GAM run on SnGeSi (Imma), (010) slab, 6.3 Å thick hydrogen-passivated film finished: ionization energy = 4.0 eV
GGA-PBEsol run on La4SbTe7 (P-4m2), substitutional Se on the Te site (site 2 of 5), 1 of 14 replaced (remark: doubtful) finished: density of states within about 0.4 eV of the Fermi level = 0.208 states/eV per atom